Simulation summary

Crystal  Space group  Case  lab value  Theory  Work function [eV]
copper  -  (0 0 1) surface, 3.6 Å slab  work function = 4.59 eV (fcc, single crystal, (001) face)  revPBE  4.57
ruthenium diselenide  Pnnm  (1 0 0) surface, 4.9 Å slab  -  PBE  4.83